Computed values

formula, space group, case, theory, remark, result
HfTaC2, P4/mmm, -, DFT-LDA, -, E_form -0.87 eV per atom
Br₄Ti, C2/c, -1.2% biaxial strain in the (001) plane, r2SCAN+D3(BJ), -, electron effective mass 4.41 m_e
AgCuHgI₄, P222, -1% biaxial strain in the (001) plane, DFT (PBE), -, elastic strain energy 0.622 meV atom⁻¹; mean biaxial stress (tension positive) -0.236 GPa
InN₃ScY, P3̄m1, -, DFT (PBE), -, elastic stiffness constant C13 83.61 GPa; elastic stiffness constant C33 335.2 GPa; elastic stiffness constant C44 94.52 GPa; ν_H 0.239; longitudinal wave speed c_L in a polycrystal 7.130 km/s; v_t (polycrystal) 4.175 km/s
cubic GaN, -, "+1.5% uniaxial strain along [111], other dimensions held", MACE-MPA-0 (machine-learned potential), -, lowest q = 0 optical phonon frequency ν_opt (minus sign if imaginary) 480.6 cm-1
As₂In₂Sr, P6₃/mmc, -2.4% uniaxial strain along [11-20], DFT (PBEsol), -, elastic strain energy 4.161 meV atom⁻¹; longitudinal stress in uniaxial tension (+) or compression (−) -1.971 GPa
Zn2InAl3, Fmm2, on the lattice of Cu2InAl3, DFT-LDA, -, electronic density of states near the Fermi level (within about 0.2 eV) 0.347 states/eV per atom
FeMnNaO₄, Imma, +0.75% uniaxial strain along [001], DFT (PBE), -, electronic density of states near the Fermi level (within about 0.4 eV) 0.359 states/eV per atom; spin polarization P close to the Fermi level -9.88 %; max. atomic spin moment m_s 3.824 μB; elastic strain energy 0.173 meV atom⁻¹; longitudinal stress in uniaxial tension (+) or compression (−) 0.507 GPa
MgO₃Si, R32, -, PBE+D3(BJ), -, electron effective mass 0.38 m_e
Mg2GeO4, P-3m1, -, DFT (PBEsol), -, E_form -2.34 eV per atom
AuO₆ScSn₂, Pmm2, at 10 GPa, GW (G0W0@PBE), -, calculated electronic band gap 1.02 eV
CdZnO2, Pmc21, +0.75% biaxial strain in the (010) plane, PBE+D3(BJ), without LO-TO splitting, top zone-centre optical mode 540 cm-1